First-principles data

compound; symmetry; case; theory; result
MgZnO2; R-3m; Cl substituting for O, 1 in 14; PBEsol; "lattice constant a 3.078 Å; lattice constant c 14.96 Å; mean distance from the doped site to its 6 nearest neighbours 2.420 Å; change in volume per atom 7.367 %"
HfSn5C6; P31m; -; PET-MAD-S 1.6 (machine-learned potential); "shear modulus (Hill average) 75.26 GPa; Young's modulus (Hill average) 190.7 GPa; highest zone-centre vibration of the computed cell 682.4 cm⁻¹; Poisson's ratio (Hill average) 0.267; longitudinal speed of sound in a polycrystal 5.702 km/s; transverse speed of sound in a polycrystal 3.217 km/s"